First-principles data

When the Ga 2p3/2 core level of triclinic Ga<sub>3</sub>InO<sub>6</sub> in P-1, #2 is calculated with HSE06, the core-level binding energy referenced to the VBM is 1111.83 eV.